We ran a calculation of effective masses (r²SCAN on HSE06's structure, without spin-orbit coupling) on GaAl2N3 (Cm, monoclinic) and found that its conduction-band density of states effective mass is 0.28 m₀, its valence-band DOS effective mass is 3.23 m₀, its average hole effective mass is 1.86 m₀, its closest approach in energy of the next band to the lowest conduction band in the vicinity of the CBM is 1.72 eV, its electron effective mass in the lightest direction is 0.28 m₀ and its electron effective mass in the heaviest direction is 0.29 m₀.
We ran r2SCAN meta-GGA on HgGa2S2 (R-3m, rhombohedral) and found that its conduction-band density of states effective mass is 0.75 m₀, its valence-band DOS effective mass is 3.11 m₀, its average hole effective mass (r2SCAN) is 0.97 m₀, its closest approach in energy of the next band to the lowest conduction band in the vicinity of the CBM is 0.28 eV, its electron effective mass in the lightest direction is 0.26 m₀ and its electron effective mass in the heaviest direction is 0.44 m₀.
We ran r²SCAN+rVV10, without spin-orbit coupling, at 300 K on MgCN2 (R-3m, rhombohedral) and found that its conduction-band density of states effective mass is 2.25 m₀ and its valence-band DOS effective mass is 3.16 m₀.
When zinc-blende MgSe (F-43m) is calculated with r²SCAN+rVV10, without spin-orbit coupling, at 300 K, the conduction-band density of states effective mass is 0.22 m₀ and the valence-band DOS effective mass is 4.92 m₀.
When Sc3RhO6 (R-3, rhombohedral) is calculated with r²SCAN+rVV10, the conduction-band density of states effective mass is 6.57 m₀, the valence-band DOS effective mass is 7.39 m₀, the closest approach in energy of the next band to the lowest conduction band in the vicinity of the CBM is 0.00 eV, the electron effective mass in the lightest direction is 3.10 m₀, the electron effective mass in the heaviest direction is 3.32 m₀ and the splitting between the spin-up and spin-down conduction band minima is 0.00 eV.
When half-Heusler ScPtSb (F-43m) is calculated with r²SCAN, without spin-orbit coupling, at 300 K, the conduction-band density of states effective mass is 2.84 m₀ and the valence-band DOS effective mass is 1.24 m₀.
We ran r²SCAN+rVV10, without spin-orbit coupling, at 300 K on pyrite-type MgSe2 and found that its conduction-band density of states effective mass is 3.08 m₀ and its valence-band DOS effective mass is 3.85 m₀.
We ran r2SCAN meta-GGA on CdGeO3 ilmenite (R-3) and found that its conduction-band density of states effective mass is 0.23 m₀, its valence-band DOS effective mass is 11.22 m₀, its closest approach in energy of the next band to the lowest conduction band in the vicinity of the CBM is 4.20 eV, its electron effective mass in the lightest direction is 0.22 m₀, its electron effective mass in the heaviest direction is 0.24 m₀ and its splitting between the spin-up and spin-down conduction band minima is 0.00 eV.
We ran r²SCAN, without spin-orbit coupling, at 300 K on Li5TaO5 (C2/m, monoclinic) and found that its conduction-band density of states effective mass is 2.11 m₀ and its valence-band DOS effective mass is 6.50 m₀.
When AgPtPS2 (P21/c, monoclinic) is calculated with a calculation of effective masses (r²SCAN on HSE06's structure, without spin-orbit coupling), the conduction-band density of states effective mass is 1.19 m₀, the valence-band DOS effective mass is 2.32 m₀, the average hole effective mass is 1.26 m₀, the closest approach in energy of the next band to the lowest conduction band in the vicinity of the CBM is 0.00 eV, the electron effective mass in the lightest direction is 0.36 m₀ and the electron effective mass in the heaviest direction is 1.27 m₀.
When alpha-AgSbS2 (C2/c) is calculated with r²SCAN+rVV10, the conduction-band density of states effective mass is 1.34 m₀, the valence-band DOS effective mass is 2.31 m₀, the closest approach in energy of the next band to the lowest conduction band in the vicinity of the CBM is 0.06 eV, the electron effective mass in the lightest direction is 0.44 m₀, the electron effective mass in the heaviest direction is 3.23 m₀ and the splitting between the spin-up and spin-down conduction band minima is 0.00 eV.
In experiments on GaP (F-43m), the electron mass is 0.25 m_e (n-type, cyclotron mass, B along [100], pulsed-field cyclotron resonance). We ran r²SCAN+rVV10 on wurtzite GaP (P63mc, hexagonal) and found that its conduction-band density of states effective mass is 2.86 m₀, its valence-band DOS effective mass is 0.97 m₀, its closest approach in energy of the next band to the lowest conduction band in the vicinity of the CBM is 0.19 eV, its electron effective mass in the lightest direction is 0.29 m₀, its electron effective mass in the heaviest direction is 0.39 m₀ and its splitting between the spin-up and spin-down conduction band minima is 0.00 eV.
When zinc-blende AlP is calculated with r²SCAN+rVV10, the conduction-band density of states effective mass is 0.77 m₀, the valence-band DOS effective mass is 2.40 m₀, the closest approach in energy of the next band to the lowest conduction band in the vicinity of the CBM is 0.93 eV, the electron effective mass in the lightest direction is 0.33 m₀, the electron effective mass in the heaviest direction is 0.33 m₀ and the splitting between the spin-up and spin-down conduction band minima is 0.00 eV.
When Ag2InGaTe2Se2 (C2, monoclinic) is calculated with r²SCAN+rVV10, without spin-orbit coupling, at 300 K, the conduction-band density of states effective mass is 0.08 m₀ and the valence-band DOS effective mass is 1.14 m₀.
We ran r2SCAN meta-GGA on Al4SiC4 (P63mc) and found that its conduction-band density of states effective mass is 0.77 m₀, its valence-band DOS effective mass is 5.23 m₀, its closest approach in energy of the next band to the lowest conduction band in the vicinity of the CBM is 0.10 eV, its electron effective mass in the lightest direction is 0.30 m₀, its electron effective mass in the heaviest direction is 0.50 m₀ and its splitting between the spin-up and spin-down conduction band minima is 0.00 eV.
When SrZn4O5 (P63mc) is calculated with r2SCAN meta-GGA, the conduction-band density of states effective mass is 0.26 m₀, the valence-band DOS effective mass is 4.03 m₀, the closest approach in energy of the next band to the lowest conduction band in the vicinity of the CBM is 0.08 eV, the electron effective mass in the lightest direction is 0.23 m₀, the electron effective mass in the heaviest direction is 0.36 m₀ and the splitting between the spin-up and spin-down conduction band minima is 0.00 eV.
When HgAl2Se2 (R-3m, rhombohedral) is calculated with r2SCAN meta-GGA, the conduction-band density of states effective mass is 0.77 m₀, the valence-band DOS effective mass is 2.96 m₀, the average hole effective mass (r2SCAN) is 0.57 m₀, the closest approach in energy of the next band to the lowest conduction band in the vicinity of the CBM is 1.15 eV, the electron effective mass in the lightest direction is 0.30 m₀ and the electron effective mass in the heaviest direction is 0.46 m₀.
We ran a calculation of effective masses (r²SCAN on HSE06's structure, without spin-orbit coupling) on CaGa4O7 (C2/c, monoclinic) and found that its conduction-band density of states effective mass is 0.37 m₀, its valence-band DOS effective mass is 6.12 m₀, its average hole effective mass is 2.81 m₀, its closest approach in energy of the next band to the lowest conduction band in the vicinity of the CBM is 2.75 eV, its electron effective mass in the lightest direction is 0.37 m₀ and its electron effective mass in the heaviest direction is 0.39 m₀.
We ran r²SCAN+rVV10, without spin-orbit coupling, at 300 K on Ge4Se9 (Pca21, orthorhombic) and found that its conduction-band density of states effective mass is 1.06 m₀ and its valence-band DOS effective mass is 2.48 m₀.
We ran r²SCAN+rVV10 on Mg2ZnO3 (P-3m1, trigonal) and found that its conduction-band density of states effective mass is 0.34 m₀, its valence-band DOS effective mass is 4.45 m₀, its closest approach in energy of the next band to the lowest conduction band in the vicinity of the CBM is 3.23 eV, its electron effective mass in the lightest direction is 0.34 m₀, its electron effective mass in the heaviest direction is 0.35 m₀ and its splitting between the spin-up and spin-down conduction band minima is 0.00 eV.
We ran r2SCAN meta-GGA on InGa2AlO6 (Cm, monoclinic) and found that its conduction-band density of states effective mass is 0.29 m₀, its valence-band DOS effective mass is 5.27 m₀, its closest approach in energy of the next band to the lowest conduction band in the vicinity of the CBM is 3.28 eV, its electron effective mass in the lightest direction is 0.27 m₀, its electron effective mass in the heaviest direction is 0.30 m₀ and its splitting between the spin-up and spin-down conduction band minima is 0.00 eV.
When half-Heusler TiPtSn (F-43m, cubic) is calculated with r2SCAN meta-GGA, the conduction-band density of states effective mass is 1.91 m₀, the valence-band DOS effective mass is 4.21 m₀, the closest approach in energy of the next band to the lowest conduction band in the vicinity of the CBM is 0.00 eV, the electron effective mass in the lightest direction is 0.82 m₀, the electron effective mass in the heaviest direction is 0.82 m₀ and the splitting between the spin-up and spin-down conduction band minima is 0.00 eV.
In the lab, SiC (α, P63mc) shows an electron mass of 0.6 m_e (averaged effective mass). We ran r²SCAN+rVV10 on 8H-SiC (P63mc) and found that its conduction-band density of states effective mass is 0.87 m₀, its valence-band DOS effective mass is 2.41 m₀, its closest approach in energy of the next band to the lowest conduction band in the vicinity of the CBM is 0.05 eV, its electron effective mass in the lightest direction is 0.33 m₀, its electron effective mass in the heaviest direction is 0.61 m₀ and its splitting between the spin-up and spin-down conduction band minima is 0.00 eV.
When cubic Mg3N2 is calculated with r2SCAN meta-GGA, the conduction-band density of states effective mass is 0.22 m₀, the valence-band DOS effective mass is 15.64 m₀, the closest approach in energy of the next band to the lowest conduction band in the vicinity of the CBM is 1.06 eV, the electron effective mass in the lightest direction is 0.22 m₀, the electron effective mass in the heaviest direction is 0.22 m₀ and the splitting between the spin-up and spin-down conduction band minima is 0.00 eV.